- delta-Y$_2$Si$_2$O$_7$ (Pnma, orthorhombic), calculated at 300 K: r2SCAN meta-GGA median free path ℓ of the phonons that carry heat 51 nm, median group velocity of heat-carrying phonons 3.6 km s⁻¹, τ$_{median}$ of heat-conducting phonons 13 ps
- triclinic CsZnBP$_2$O$_8$ (P-1, triclinic), calculated at 300 K: r2SCAN meta-GGA median free path ℓ of the phonons that carry heat 5.5 nm, median group velocity of heat-carrying phonons 2.0 km s⁻¹, τ$_{median}$ of heat-conducting phonons 3.9 ps